Calculated properties

According to PBEsol, Si: the Si(001) surface with 6 O added, structure f358d9 has an energy change from the start of 0.53 eV.